We ran LDA on r²SCAN+rVV10 geometries on an unsupported (111) nanosheet comprising 2 cationic layers of orthorhombic Pbcn-Hf0.5Zr0.5O2 (Miller indices referred to a 4.9 × 5.7 × 5.2 Å cell, alternating Hf and Zr planes, clean surface) (remark: not checked against measurements; the film left that phase as it relaxed, and what it became depends on the search) and found that its slab energy in excess of the bulk crystal divided by the total area of both surfaces is 1.340 J/m², its energy with respect to the bulk monoclinic (P21/c) phase is 1205.2 meV per cation and its vacuum-level difference ΔE_vac between the two sides (absolute value) is 0.01 eV. When H2 adsorbed on hydroxylated monoclinic ZrO2(-111), with 4.5 bridging OH per nm², carrying the product of O-H* + RuO4 → O-RuO3(OH)* (1.33 nm² periodic slab, gas held at 10 Pa) is calculated with transition-state theory on optB88-vdW//r²SCAN+rVV10 (remark: not checked against measurements), the log10 of the equilibrium fractional coverage by the intact molecule at 250 °C, ignoring reactions is -8.3. When an extra Ge atom in amorphous Al2O3 (charge 0, mean over cells' lowest sites) is calculated with r²SCAN+rVV10 on r²SCAN geometries (remark: not checked against measurements; a learned potential made the glass), the formation energy with μ_Ge = E(bulk Ge) is 2.75 eV and the solution energy (atomic Ge reference) is -1.31 eV. When Hf0.5Zr0.5O2 (Pca2₁) doped with Te at 6.25% of the cation sublattice (fully relaxed, one Hf15Zr15Te2O64 special quasirandom structure (SQS), single-domain, x_1 along the long axis and x_3 along P, with P referenced to fluorite) is calculated with HSE06 (remark: not checked against measurements), the elastic tensor component C11 is 344 GPa, the elastic tensor component C22 is 383 GPa, the elastic tensor component C33 is 380 GPa, the elastic tensor component C23 is 124 GPa, the elastic tensor component C13 is 101 GPa and the elastic tensor component C12 is 134 GPa. We ran PBEsol at r²SCAN's lattice on the (P_Si–H_i) defect complex in zircon-type hafnium silicate (charge 0, Cs symmetry, local vibrational mode: the 3rd highest of 6, a bend or wag of H across its bond to P) (remark: may lie within the host's longitudinal optical band) and found that its harmonic frequency is 1054 1/cm. We ran r²SCAN+rVV10 on single Li atom on a pristine graphene monolayer without a substrate (adsorbed state, relaxed) (remark: this method missed its lab check) and found that its absolute out-of-plane displacement from the sheet mid-plane is 1.72 Å. We ran r²SCAN+rVV10 on rescaled rev-vdW-DF2 geometries on a substitutional Hf impurity at a lattice site 4.7 Å beneath the (111) surface of Al (remark: the same calculation in rev-vdW-DF2 missed its lab check on pure metals) and found that its reaction energy ΔE for host + Hf(s) → Hf-substituted host + Al(s) is -1.15 eV. We ran r²SCAN+rVV10//rev-vdW-DF2 on the loss of one O atom from adsorbed HCOOH to the Mo(110) surface, leaving CHOH* and O*, at a bromine precoverage of 5.3 atoms per nm² (cell cross-section 1.12 nm^2) (remark: the same calculation in rev-vdW-DF2 missed its lab check on clean surfaces' barriers; the barrier may be too high, as the path starts above the reactants' lowest state) and found that its change in transition-state energy from the clean surface, with both energies relative to the gas is 0.66 eV. We ran r2SCAN on the point defect P_O in m-hafnium oxide (ground-state configuration in each charge state) (remark: not checked against measurements) and found that its (+/-) defect level above the top of the valence band is 2.67 eV, its linear pressure coefficient of ε(+1/-1) − E_VBM is -7 meV/GPa and its shift per unit pressure of the (+1/-1) trap depth measured from the conduction band edge, EC − ET is 12 meV/GPa. We ran PW6B95-D3(BJ)//ωB97X-D3(BJ) on the post-reaction complex of the gas-phase protolysis Rh(CH2CHCH2)3 + HI → Rh(CH2CHCH2)2I + CH3CHCH2 (2S+1 = 1) (remark: not checked against measurements) and found that its ΔH(298 K) relative to separated reactants is -135.8 kJ/mol. We ran r²SCAN+rVV10 on scandium-doped wurtzite AlN (8.33% of cation sites) (biaxially strained (+3%) (0001) film, single Al44Sc4N48 SQS, coherent polarization reversal through the layered hexagonal phase) and found that its Psp (half the switching charge along c) is 113.8 μC cm⁻², its average anion displacement relative to the cations is 1.024 Å and its effective charge per anion over the polarisation reversal path is -3.06 e. We ran ωB97M(2)//PBE0-D3(BJ) on the gas-phase reaction VO(OiPr)3 → V(O)H(OiPr)2 + Me2CO (remark: not checked against measurements) and found that its one-step activation enthalpy at 298 K is 197.6 kJ/mol. We ran rev-vdW-DF2//r²SCAN+rVV10 on the reaction BuPO3H2 → O2P(OH)Bu* + H* (by O-H scission; BuPO3H2 = butylphosphonic acid) on clean W(110) (simulation cell cross-section 1.13 nm²) (remark: r2SCAN+rVV10 missed its lab check on barriers) and found that its Ea from the adsorbed state is 0.11 eV and its ΔETS (vs. separated reactants) is -1.64 eV. When the (As_Si–V_Si) defect complex in silicon-I (charge 0, spin 1/2, about Cs symmetry, nucleus: Si with 4 Si at 2.35 to 2.36 Å, 3.83 Å from the atom with the most spin, mean of 2 alike) is calculated with HSE06 (remark: the isotropic part lacks core polarization), the ²⁹Si Fermi contact term is -28.4 MHz and the anisotropic HF interaction constant b for ²⁹Si (defined by A∥ = a + 2b) is -4.78 MHz. When a Ga atom (bonded to 4 O; 3.24 Å from the defect) at an O vacancy holding two H (charge 0; as two H on metals; the missing O was bonded to 1 In, 1 Ga and 1 Zn; nearest metals Ga at 1.7 Å, Zn at 1.8 Å, In at 2.7 Å, Zn at 2.8 Å and In at 3.5 Å) in amorphous InGaZnO4 of low density (5.24 g/cm³) is calculated with HSE06 on r²SCAN geometries (remark: such values missed their lab check; a learned potential made the glass; the sign means little, as η is near 1), the ⁷¹Ga C_Q is -12.2 MHz. We ran PBEsol on wurtzite Al0.75Sc0.25N in which Zn replaces 4.17% of the cations and O replaces 4.17% of the anions (fully relaxed, one Al34Sc12Zn2N46O2 SQS, uniform switching through the layered hexagonal (P6_3/mmc) structure) (remark: not checked against measurements) and found that its ferroelectric switching barrier is 99.5 meV per formula unit and its energy of the polarization-reversed state with respect to the starting state, for a fixed dopant arrangement is 8.8 meV per formula unit. When gaseous CaS (name: calcium monosulfide) is calculated with ωB97M-V without VV10//ωB97X-D3(BJ) (remark: not checked against measurements), the mean static electronic polarisability is 12.3 Å3. We ran ωB97M-V//ωB97X-D3(BJ) on gaseous SeS (name: selenium monosulfide) (remark: the singlet is spin-contaminated, so the true gap is probably about twice this) and found that its Eel(S = 0) − Eel(S = 1) is 0.25 eV. We ran LDA on the C54 TiSi2 (011) twin boundary with Mn substituting for Si (0.88 solute atoms nm⁻², cell setting with a shortest and c longest) (remark: the functionals differ on the solute's moment) and found that its magnetic moment of the Mn solute is 1.44 Bohr magnetons. When the gas-phase addition of NH3 to CrO2Cl2 to form CrO(NH2)(OH)Cl2 is calculated with transition-state theory with Eckart tunneling on ωB97M-V//ωB97X-D3(BJ) (remark: not checked against measurements; may be far slower at low pressure), the log10(k∞/cm³ molecule⁻¹ s⁻¹) at 100 °C is -33.9, the log10(k∞/cm³ molecule⁻¹ s⁻¹) at 200 °C is -29.7, the log10(k∞/cm³ molecule⁻¹ s⁻¹) at 300 °C is -26.8 and the log10(k∞/cm³ molecule⁻¹ s⁻¹) at 400 °C is -24.8. We ran optB88-vdW//rev-vdW-DF2 on the rearrangement of Ti(NH3)F3* into Ti(NH2)(HF)F2* on the N/Ti termination of TiN(100) (remark: this method puts whole depositions too far uphill) and found that its reaction energy with each species adsorbed separately is 1.41 eV. When C2H4 adsorbed on low-cristobalite SiO2(101) with a surface Si–CH3 density of 4.9 nm⁻² (adsorbed without dissociation, 0.61/nm²) is calculated with r²SCAN+rVV10 (remark: not checked against measurements), the binding energy to the surface (negative if bound) is -0.20 eV. When an O vacancy near the interface of orthorhombic Hf0.5Zr0.5O2(100) on amorphous SiO2 (1.9 Å into the amorphous SiO2 from interface 1, at a site bonded to 2 Si) is calculated with HSE06 (remark: one site in one model; a metastable level; this method missed its lab check; includes rebonding), the vertical level above valence band of orthorhombic Hf0.5Zr0.5O2 (charge +1 to 0) is 4.86 eV, the reorganization energy in the final charge state, q = +1 → 0 is 3.70 eV and the ΔQ (+1/0) is 14.8 amu^½ Å. When the aqueous equilibrium [As(OH)3] + C2H2O4 ⇌ [As(C2O4)(OH)] + 2 H2O (ligand, in any protonation state: oxalate) is calculated with PBE0-D3(BJ)/SMD//B3LYP-D4 with no outer waters (remark: not checked against measurements, and ωB97M-V/SMD's mean absolute error on binding constants is 8.1 log units), the log K value for the reaction at 25 °C is -0.1. We ran HSE06 on the point defect Ru_W in tungsten trioxide (WO3) (P2_1/c, no. 14) (Δμi = 0 for all elements, relative to the elemental phases) (remark: a hybrid suits this metal reservoir poorly; not checked against measurements) and found that its formation energy ΔEf with the Fermi level at the center of the bandgap is 6.62 eV, its stable charge state q at midgap EF is -1 e, its defect formation energy ΔHD,q (q = +2, EF = EV) is 5.17 eV, its defect formation energy ΔHD,q (q = +1, EF = EV) is 5.89 eV, its defect formation energy ΔHD,q (q = 0, EF = EV) is 6.84 eV and its defect formation energy ΔHD,q (q = -1, EF = EV) is 8.18 eV. When Ru(C2H5)Cl3 adsorbed on Al-terminated RuAl(100) is calculated with rev-vdW-DF2 (remark: this method missed its lab check), the formation energy (reference phases: Ru(s), CH4(g), HCl(g), H2(g)) is -2.86 eV. When a Ga atom (neighbours O at 1.81, 1.86, 1.87 and 1.89 Å; nearest metal Ga at 2.93 Å; 4.45 Å from the defect) at an O vacancy (charge +1; the missing O was bonded to 3 Ga; nearest metals Ga at 1.7 Å, Ga at 1.7 Å, Ga at 2.5 Å, Ga at 3.1 Å and Ga at 3.1 Å) in amorphous Ga2O3 is calculated with r2SCAN (remark: not checked against measurements; a learned potential made the glass; this method's Ga and In couplings were 30 to 70% too small in two measured radicals; the isotropic part lacks core polarization; this form is never the stable one in HSE06), the Fermi contact term of the ⁶⁹Ga nucleus is 55.3 MHz, the smallest-magnitude principal value of the ⁶⁹Ga hyperfine tensor is 53.9 MHz, the intermediate-magnitude ⁶⁹Ga A-tensor principal component is 54.1 MHz and the ⁶⁹Ga hyperfine principal value (largest in magnitude) is 57.9 MHz. When gaseous Mn(CO)5⁺ (singlet, cation of: pentacarbonylmanganese) is calculated with PBE0-D3(BJ)//ωB97X-D3(BJ), the ΔE_elec(triplet − singlet) is 0.43 eV. When the gas-phase dissociative electron attachment e⁻ + GeMe2(CF3) → GeMe2 + CF3⁻ is calculated with B2GP-PLYP-D3(BJ)//ωB97X-D3(BJ) (remark: not checked against measurements; a structure keeps a stray imaginary mode), the thermochemical threshold at 0 K is 0.46 eV. When NMe3 adsorbed on bare α-MoO3(010) (coverage 0.77 per nm², intact) is calculated with r²SCAN+rVV10 (remark: the gap nearly closes, so it's sensitive to the cell and method), the surface preparation energy (distortion to the adsorption geometry) is 0.05 eV, the molecular deformation energy on adsorption is 0.20 eV, the E_int between the deformed adsorbate and surface is -0.80 eV and the change in nonlocal dispersion energy on adsorption is -0.22 eV. We ran PBEsol on r²SCAN geometries on aluminum diffusion via vacancies in ditantalum nitride (Ta2N) (P-31m, no. 162) (on the Ta sublattice, in a pair with one Ta vacancy) (remark: not checked against measurements) and found that its vacancy–solute binding energy, positive for attraction is 0.10 eV. We ran r2SCAN on a free-standing (10-10) slab, 1.88 nm thick, of ruthenium (Ru) (P6_3/mmc, no. 194) (16-atomic-layer slab, both surfaces Ru-terminated and cut 0.78 Å above the next layer, T = 300 K, transport along [1-210], projected onto atomic spheres) (remark: magnetic here, unlike the bulk, perhaps spuriously; functionals differ widely on its moments) and found that its fraction of the ballistic conductance carried by layer 7 from the top is 5.5 % and its fraction of the ballistic conductance carried by layer 8 from the top is 5.1 %.